Simulation summary

Calculations on C<sub>5</sub>HfMoTi<sub>3</sub> in R3m, rhombohedral with PBEsol yield a formation enthalpy of -0.76 eV atom⁻¹.
Calculations on CrCuPd<sub>2</sub> in Fmmm, orthorhombic with MACE-MPA-0 (machine-learned potential) yield a bulk modulus of 140 GPa.
Calculations on PtCu in Pm-3m with PBEsol yield an electronic density of states near the Fermi level (within about 0.2 eV) of 1.250 states/eV per atom, an average band velocity magnitude at E<sub>F</sub> of 2.919 10⁵ m/s and a relative energy E<sub>rel</sub> (reference: Pmmn structure) of 1.65 meV/atom.
Calculations on NiPb<sub>2</sub>Y in Cmcm, orthorhombic with SG4 yield an electronic density of states near the Fermi level (within about 0.2 eV) of 0.483 states/eV per atom.
With r²SCAN, we obtain for orthorhombic BeSiN2 in Pna21 a conduction-band effective mass of 0.48 m_0.
Calculations on HgMgPdZr in F-43m, cubic with PET-OMat-S (machine-learned potential) yield a formation enthalpy of -0.44 eV atom⁻¹.
Calculations on BaCrLi<sub>2</sub>O<sub>4</sub> in I-42m, tetragonal (using the Li<sub>2</sub>SrCrO<sub>4</sub> cell parameters) with r²SCAN yield a second-order elastic constant C<sub>44</sub> of 12.45 GPa, a largest local spin magnetic moment μ<sub>spin</sub> of 1.587 μ_B, a Poisson's ratio from the Hill-averaged bulk and shear moduli of 0.396, a polycrystalline longitudinal sound velocity of 6.006 km s⁻¹, a S-wave velocity of the polycrystalline material of 2.497 km s⁻¹ and an elastic Debye temperature θ<sub>D</sub> of 370.3 K.
With HISS, we obtain for LuMn<sub>2</sub>Sn<sub>2</sub> in I4/mmm, tetragonal ((100) biaxial strain, ε<sub>∥</sub> = -4.5%, ε<sub>⊥</sub> = 0) (remark: not the ground state; doubtful) a magnetization M of 0.00 μB/atom.
Calculations on CoInNi<sub>2</sub>Sb in P-6m2, hexagonal with PBEsol yield a bulk modulus of 147 GPa.
With PET-MAD-S 1.6 (machine-learned potential), we obtain for Mg4Hg2STe5 in P3m1 a V/N of 25.9 Å^3/atom.
With LAK, we obtain for Nb<sub>3</sub>Pt<sub>8</sub>V in Immm, orthorhombic (remark: doubtful: it includes the strain energy of another functional's geometry) a formation enthalpy of -0.67 eV atom⁻¹.
With SevenNet-l3i5 (machine-learned potential), we obtain for Ba2FeZnN in P4/mmm (remark: not the ground state; without LO-TO splitting) a highest-frequency Γ mode without LO–TO splitting of 394 1/cm.
Calculations on FeTa<sub>2</sub>W in P4/mmm, tetragonal (opposite spins on successive (001) layers) with PBEsol yield a V/N of 15.3 Å^3/atom.
With PBEsol, we obtain for CoMoRu<sub>3</sub>Ti<sub>3</sub> in P4mm, tetragonal (under biaxial strain of +2% in the (100) plane) a magnetization M of 0.18 μB/atom.
With PBE+U, we obtain for O<sub>9</sub>V<sub>4</sub>Zn<sub>2</sub> in P1, triclinic a largest local spin magnetic moment μ<sub>spin</sub> of 1.880 μ_B.
Calculations on C<sub>3</sub>Mo<sub>2</sub>Zr<sub>4</sub> in P3m1, trigonal with r²SCAN yield a D<sub>calc</sub> of 7.090 g cm⁻³, a ⟨d<sub>NN</sub>⟩ of 2.226 Å, a unit-cell edge length a of 3.218 Å, a unit-cell edge length c of 15.49 Å and a ⟨d⟩ from the Zr site to its 3 NNs of 2.287 Å.